{"formula": "V2Ni3Si", "sg": "R-3m, #166", "case": "compare: mixture", "xc": "LDA against the same mixture", "LDA energy relative to the mixture of competing phases [meV atom⁻¹]": 59}
{"formula": "defect chalcopyrite zinc aluminum telluride", "xc": "r2SCAN", "calculated lowest direct bandgap [eV]": 2.18}
{"formula": "Cu2HfTeS2", "sg": "C2/m, #12", "xc": "r2SCAN", "density [g/cm³]": 6.72, "decomposition energy (negative if stable) [meV atom⁻¹]": 117, "cohesion energy [eV per atom]": 4.54}
{"formula": "TcOCl2·2H2O", "sg": "C2/m, #12", "xc": "r2SCAN+rVV10", "mean atomic volume [Å3/atom]": 12.2}